Calculated properties

compound	space group	system	theory	remark	surface formation energy [J/m²]
orthorhombic MgAg6Sn	Pmm2, #25	(012) face	r2SCAN meta-GGA	-	0.84
tetragonal PaSc3Os4	P4/mmm, #123	(201) face	r2SCAN meta-GGA	-	2.26
BaIn2O4	P63	(10-11) surface	r2SCAN meta-GGA	perhaps lowered by a distortion	0.88
Cd2ZnSe2S	Cmc21	(100) surface	r2SCAN meta-GGA	-	0.36
hexagonal Y3SnN2	P63/mmc, #194	(20-21) face	r2SCAN meta-GGA	-	1.25
rhombohedral Mn2AlCr3Se8	R-3m, #166	(01-12) face	r2SCAN meta-GGA	-	0.68
ScPtSi	Pnma	(210) surface	r2SCAN meta-GGA	-	1.67
monoclinic Ni2Te3O8	C2/c, #15	(111) face	r2SCAN+U	-	0.46